Computed values

Calculations on the band of the antisymmetric Hf-O stretch of O bonded to three Hf (mixed with the bend of OH bonded to two Hf; skeletal bend at Hf bonded to seven O; one mode per cell) at the reacting site after the step O-HfCl3* + H2O → O-HfCl2(OH)* + HCl (earlier: HfCl4 binds at O-H and loses Cl as HCl) on hydroxylated monoclinic HfO2(-111), with 2.3 terminal OH and 2.3 bridging OH per nm² (1.3 nm² cell) with rev-vdW-DF2 (remark: not checked against measurements; the product may have lower forms) yield an IR intensity per cell with the field normal to the surface of 77 km/mol. Calculations on the band of the rock of CH3 bonded to O (6 modes per cell) at the reacting site after the step O-H* + Hf(OMe)4 → O-Hf(OMe)3* + MeOH on (101) surface of α-cristobalite SiO2 with 4.9 Q³ silanols/nm² (cell area 1.6 nm²) with r2SCAN+rVV10 (remark: not checked against measurements; the product may have lower forms) yield an IR intensity per cell with the field normal to the surface of 8.4 km/mol. With r2SCAN+rVV10, we obtain for the band of the rock of NH2 bonded to Si (the lower in wavenumber of 2 such; 2 modes per cell) at the reacting site after the step N-H* + MoF6 → N-MoF5* + HF on β-Si3N4(0001) with NH2 and NH coverages of 6.0 and 6.0 nm⁻² (cell area 1.5 nm²) (remark: not checked against measurements; the product may have lower forms; less sure, as it couples to atoms that were held) an IR intensity per cell with the field normal to the surface of 0.8 km/mol. With rev-vdW-DF2, we obtain for the band of the N-C stretch of CH3 bonded to N (mixed with the skeletal bend at Hf bonded to Ge and three N; N-C stretch of CH2 bonded to C and N; the higher in wavenumber of 2 such; one mode per cell) at the reacting site after the step Ge-H* + Hf(NEtMe)4 → Ge-Hf(NEtMe)3* + HNEtMe on Ge(100)-(2×1)-H phase with all dimers doubly occupied as H–Ge–Ge–H (cell area 1.3 nm²) (remark: not checked against measurements; the product may have lower forms) an IR intensity per cell with the field normal to the surface of 5.3 km/mol. Calculations on the band of the antisymmetric Hf-Cl stretch of Cl bonded to Hf (2 modes per cell) at the reacting site after the step Si-H* + HfCl4 → Si-HfCl3* + HCl on Si(110) with a full monolayer of H in on-top sites (cell area 1.3 nm²) with DFT (PBEsol) (remark: not checked against measurements; the product may have lower forms) yield an IR intensity per cell with the field normal to the surface of 1.7 km/mol. Calculations on the band of the bend of OH bonded to two Al (the highest in wavenumber of 4 such; one mode per cell) at the reacting site after the step O-H* + MoOCl4 → O-MoOCl3* + HCl on hydroxylated (0001) surface of α-Al2O3 at a bridging OH coverage of 15.3 nm⁻² (cell area 1.4 nm²) with rev-vdW-DF2 (remark: not checked against measurements; the product may have lower forms) yield an IR intensity per cell with the field normal to the surface of 17 km/mol. With DFT (PBEsol), we obtain for the band of the bend of GeH bonded to Ge and two Si (2 modes per cell) at the reacting site before the step Si-H* + HfCl4 → Si-HfCl3* + HCl on Si0.5Ge0.5(100)-(2×1) at 1 ML H coverage (one H on each dimer atom) (cell area 1.2 nm²) (remark: not checked against measurements; one random arrangement of the alloy) an IR intensity per cell with the field normal to the surface of 0.3 km/mol. Calculations on the band of the skeletal bend at Mo bonded to C, Cl and two O (mixed with the Mo-Cl stretch of Cl bonded to Mo; one mode per cell) at the reacting site after the step C-H* + MoO2Cl2 → C-MoO2Cl* + HCl on diamond(111), with one H on each top C atom (0.9 nm² cell) with DFT (PBEsol) (remark: not checked against measurements; the product may have lower forms; less sure, as it couples to atoms that were held) yield an IR intensity per cell with the field normal to the surface of 3.2 km/mol. With rev-vdW-DF2, we obtain for the band of the antisymmetric Ga-N stretch of NH bonded to three Ga (mixed with the skeletal bend at NH bonded to three Ga; skeletal bend at Ga bonded to F and three N; 11 modes per cell) on GaN(10-10), with one F on each top Ga and one H on each top N (cell area 1.0 nm²) (remark: not checked against measurements; less sure, as it couples to atoms that were held) an IR intensity per cell with the field normal to the surface of 3.5 km/mol. With DFT (PBEsol), we obtain for the band of the bend of CH bonded to three Si (4 modes per cell) at the reacting site before the step H* + H* → H2(g) (at two neighbouring atoms of a step's edge (C-H and C-H); with very narrow terraces) on H-covered 4H-SiC(0001) with bilayer steps (2.6 nm² cell) (remark: not checked against measurements) an IR intensity per cell with the field normal to the surface of 24 km/mol. Calculations on the band of the Ru-S stretch of S bonded to C and three Ru (mixed with the skeletal bend at Ru bonded to 9 Ru and S; skeletal bend at S bonded to C and three Ru; the higher in wavenumber of 2 such; one mode per cell) at the reacting site after the step EtSH → SEt* + H* (EtSH dissociates at a bond to H) on bare Ru(0001) surface (cell area 1.0 nm²) with DFT (PBEsol) (remark: not checked against measurements; the product may have lower forms) yield an IR intensity per cell with the field normal to the surface of 0.0 km/mol. Calculations on the band of the antisymmetric deformation of CH3 bonded to C (2 modes per cell) at the reacting site after the step EtSH → SEt* + H* (EtSH dissociates at a bond to H) on bare Co(0001) (0.8 nm² cell) with r2SCAN+rVV10 (remark: not checked against measurements; the product may have lower forms) yield an IR intensity per cell with the field normal to the surface of 1.6 km/mol. With rev-vdW-DF2, we obtain for the band of the bend of OH bonded to Ga and In (the 2nd highest in wavenumber of 3 such; one mode per cell) on amorphous InGaZnO4 with 6.9 OH per nm² (1.2 nm² cell) (remark: not checked against measurements; one small patch, and a learned potential made the glass) an IR intensity per cell with the field normal to the surface of 8.6 km/mol.